{"formula": "Zr2As3Se", "sg": "#99", "case": "neutral hydrogen interstitial (H_i), supercell size: 24 atoms, reference: pure elements", "xc": "SCAN", "remark": "doubtful: it includes the strain energy of another functional's geometry", "formation energy [eV]": 1.09}
{"formula": "Ta3Ge2Si4", "sg": "#5", "case": "neutral germanium antisite on the silicon site (GeSi) (next to 2 Ge, 7 Si and 5 Ta), supercell size: 27 atoms, reference: pure elements", "xc": "r2SCAN", "remark": "doubtful: it includes the strain energy of another functional's geometry", "formation energy [eV]": 0.35}
{"formula": "CdZnW2O8", "sg": "#3", "case": "neutral missing oxygen atom (VO) (site 1 of 4), supercell size: 24 atoms, reference: pure elements", "xc": "PBEsol", "formation energy [eV]": 4.25}
{"formula": "WTiMo2Te8", "sg": "Cm", "case": "neutral Te vacancy (site 3 of 4), 24-atom cell, from the pure elements", "xc": "PET-OMAD-S (machine-learned potential)", "remark": "doubtful: it includes the strain energy of another functional's geometry", "formation energy [eV]": 3.19}
{"formula": "dinickel silicide", "sg": "#225", "case": "neutral missing silicon atom (VSi), supercell of 24 atoms, under nickel-rich conditions", "xc": "r2SCAN", "formation energy [eV]": 1.67}
{"formula": "WSeTe", "sg": "#186", "case": "neutral tungsten antisite on the tellurium site (WTe), supercell size: 24 atoms, reference: pure elements", "xc": "r2SCAN", "remark": "doubtful: it includes the strain energy of another functional's geometry", "formation energy [eV]": 4.96}
{"formula": "Sn2SiGeC4", "sg": "#115", "case": "neutral silicon antisite on the germanium site (SiGe), supercell size: 32 atoms, reference: pure elements", "xc": "rVV10", "remark": "doubtful: it includes the strain energy of another functional's geometry", "formation energy [eV]": -1.32}
{"formula": "Sc3In2AlN6", "sg": "#8", "case": "neutral missing nitrogen atom (VN) (next to 2 Al, 1 In and 3 Sc), supercell size: 36 atoms, reference: pure elements", "xc": "PBE", "remark": "doubtful: it includes the strain energy of another functional's geometry", "formation energy [eV]": 2.78}
{"formula": "Co3Fe", "sg": "Pm-3m", "case": "neutral Fe-on-Co antisite, 32-atom cell, Fe-rich", "xc": "SevenNet-l3i5 (machine-learned potential)", "formation energy [eV]": -0.17}
{"formula": "TaMoS3Se", "sg": "#156", "case": "neutral missing molybdenum atom (VMo), supercell size: 24 atoms, reference: pure elements", "xc": "PBE+D3(BJ)", "formation energy [eV]": 5.78}
{"formula": "Cu2AlGaS4", "sg": "#82", "case": "neutral missing copper atom (VCu) (site 2 of 2), supercell size: 32 atoms, reference: pure elements", "xc": "r2SCAN", "formation energy [eV]": 0.92}
{"formula": "InGa2As3", "sg": "P3m1", "case": "neutral As-on-Ga antisite (site 2 of 2), 24-atom cell, from the pure elements", "xc": "PBE", "remark": "doubtful", "formation energy [eV]": 1.65}
{"formula": "Ge5SiN8", "sg": "I-4", "case": "neutral O interstitial, 28-atom cell, from the pure elements", "xc": "MS2", "remark": "doubtful: it includes the strain energy of another functional's geometry", "formation energy [eV]": 0.86}
{"formula": "ScGe2NbO8", "sg": "#82", "case": "neutral niobium antisite on the germanium site (NbGe) (site 1 of 2), supercell size: 24 atoms, reference: pure elements", "xc": "LDA", "remark": "doubtful: it includes the strain energy of another functional's geometry", "formation energy [eV]": -2.69}
{"formula": "W2SSe3", "sg": "#156", "case": "neutral selenium antisite on the sulfur site (SeS), supercell size: 24 atoms, reference: pure elements", "xc": "LDA", "remark": "doubtful: it includes the strain energy of another functional's geometry", "formation energy [eV]": 0.82}
{"formula": "C11b molybdenum disilicide", "case": "neutral hydrogen interstitial (H_i), supercell of 27 atoms, under silicon-rich conditions", "xc": "PBEsol", "formation energy [eV]": 1.20}
{"formula": "Mg2Sc", "sg": "#194", "case": "neutral missing scandium atom (VSc), supercell of 24 atoms, under magnesium-rich conditions", "xc": "r2SCAN", "formation energy [eV]": 1.88}
{"formula": "InAlO3", "sg": "#155", "case": "neutral missing aluminum atom (VAl), supercell size: 40 atoms, reference: pure elements", "xc": "SevenNet-l3i5 (machine-learned potential)", "formation energy [eV]": 10.95}
{"formula": "2H-tungsten disulfide", "case": "neutral missing tungsten atom (VW), supercell of 24 atoms, under tungsten-rich conditions", "xc": "PET-OMAD-S+D3(BJ) (machine-learned potential)", "formation energy [eV]": 6.23}
{"formula": "cristobalite-type boron arsenate", "case": "neutral missing oxygen atom (VO), supercell size: 30 atoms, reference: pure elements", "xc": "PBEsol", "formation energy [eV]": 2.29}
{"formula": "LiAg2", "sg": "#10", "case": "neutral missing lithium atom (VLi), supercell of 24 atoms, under lithium-rich conditions", "xc": "BLYP", "remark": "doubtful: it includes the strain energy of another functional's geometry", "formation energy [eV]": 0.85}
{"formula": "HT-lithium cobalt oxide", "case": "neutral interstitial oxygen (O_i), +2% biaxial (0001) strain, 28-atom supercell, elemental reference states", "xc": "PBE", "formation energy [eV]": 1.56}
{"formula": "TiAgZn3P4", "sg": "#215", "case": "neutral titanium antisite on the phosphorus site (TiP), supercell size: 36 atoms, reference: pure elements", "xc": "r2SCAN", "formation energy [eV]": -2.78}
{"formula": "anatase hafnium oxide", "case": "neutral interstitial oxygen (O_i), supercell of 30 atoms, under hafnium-rich conditions", "xc": "PBEsol", "formation energy [eV]": 6.16}
{"formula": "Ga3Sb2As", "sg": "#44", "case": "neutral interstitial antimony (Sb_i), supercell size: 30 atoms, reference: pure elements", "xc": "SevenNet-l3i5 (machine-learned potential)", "formation energy [eV]": 2.41}
{"formula": "calcium cyanamide", "sg": "#166", "case": "neutral missing calcium atom (VCa), supercell size: 32 atoms, reference: pure elements", "xc": "PBE", "formation energy [eV]": 7.72}
{"formula": "Bi2O2Se", "sg": "I4/mmm", "case": "neutral Se vacancy, 25-atom cell, from the pure elements", "xc": "PBE", "formation energy [eV]": 2.49}
{"formula": "Pb2HfTiO6", "sg": "#99", "case": "neutral missing titanium atom (VTi), supercell size: 40 atoms, reference: pure elements", "xc": "PBEsol", "formation energy [eV]": 12.38}
{"formula": "AgCoAl", "sg": "#107", "case": "neutral missing aluminum atom (VAl), supercell size: 27 atoms, reference: pure elements", "xc": "PBEsol", "formation energy [eV]": 2.45}
{"formula": "AgCu3O2", "sg": "#166", "case": "neutral hydrogen interstitial (H_i), supercell size: 24 atoms, reference: pure elements", "xc": "PBEsol", "formation energy [eV]": 0.55}
{"formula": "Ti2TaN3", "sg": "#164", "case": "neutral missing tantalum atom (VTa), supercell size: 48 atoms, reference: pure elements", "xc": "SCAN", "remark": "doubtful: it includes the strain energy of another functional's geometry", "formation energy [eV]": -0.52}
{"formula": "Rh2Bi", "sg": "#225", "case": "neutral missing rhodium atom (VRh), supercell of 24 atoms, under rhodium-rich conditions", "xc": "r2SCAN", "formation energy [eV]": 0.06}